Calculated properties

Compound & System & Method & Remark & Quadrupole coupling C_Q of ¹⁷O [MHz] & Field-gradient asymmetry η \\
\hline
low-density non-crystalline InGaZnO$_{4}$ (mass density 5.53 g/cm³) & O atom (bonded to 2 Ga and 1 Zn; 2.48 Å from the defect) at an O vacancy holding one H (charge +1; as H on metal; the missing O was bonded to 3 Ga and 1 Zn; nearest metals Ga at 2.1 Å, Zn at 2.2 Å, Ga at 2.4 Å, Ga at 2.5 Å and Ga at 3.1 Å) & r2SCAN & such values missed their lab check; a learned potential made the glass; the structure isn't a minimum in HSE06 & 5.45 & 0.56 \\